DFT results

- LuYO3 (space group P3m1): DFT (r2SCAN) bulk modulus B0 158 GPa
- Fe3CoB4 (space group Pm): DFT (r2SCAN) formation energy of the most stable exchange antisite pair 0.08 eV
- trigonal LaGeBO₅ (space group P3₁): r2SCAN+U ΔSCF, scaled to measurement estimated lowest 4f→5d absorption energy of Ce³⁺ 4.34 eV
- monoclinic yttrium aluminum nitride (YAl₃N₄) (space group Cm): DFT (LDA) calculated energy gap 2.57 eV
- hexagonal CaZnOS (space group P6₃mc): r2SCAN+rVV10 E_form -2.12 eV per atom
- orthorhombic scandium rhodium antimonide (Sc₂Rh₅Sb) (space group Pbam): r2SCAN, from the Fermi surface average unscreened plasma frequency 2.95 eV
- tetragonal Ti₂CN (space group P4/mmm), dilute limit of Ca doping: DFT (r2SCAN) ΔH_sol(Ca) 0.87 eV, E_sol(Ca) at the solubility limit 1.59 eV, ΔV per Ca atom 7.6 Å^3
- orthorhombic lanthanum yttrium germanide (LaY₂Ge₄) (space group Immm), (112) face: DFT (r2SCAN) electron work function 3.73 eV
- orthorhombic AlGeP(100) slab (space group Imm2): r2SCAN+rVV10 ionisation energy 5.05 eV
- triclinic tin vanadium oxide (SnVO₄) (space group P1̄): r2SCAN+U E_form -2.17 eV per atom
- trigonal magnesium vanadium oxide (Mg₂VO₃) (space group P3̄m1), neutral O monovacancy (v_{O}): r2SCAN+U change in net spin moment caused by a single vacancy 0.00 Bohr magnetons
- orthorhombic Ca-Pt-Cu compound Ca₄PtCu₃(001) slab (space group Pmm2): DFT (r2SCAN) (remark: on the first side of (001), with the saddle 1.30 eV below the gas) ΔE‡_diss from CO₂(g) (r²SCAN) 0.00 eV